First-principles data

According to LDA, CaO4 (P2/m) (remark: doubtful: it includes the strain energy of another functional's geometry) has a formation energy of -1.32 eV per atom.